{"compound": "AgCuAl", "space_group": "#156", "system": "6 GPa", "method": "PET-OMat-S (machine-learned potential)", "lowest optical phonon at the zone centre (negative if imaginary) [cm⁻¹]": 70.85}
{"compound": "Al2NP", "space_group": "#156", "method": "PET-OMAD-S (machine-learned potential)", "lowest optical phonon at the zone centre (negative if imaginary) [cm⁻¹]": 142.8}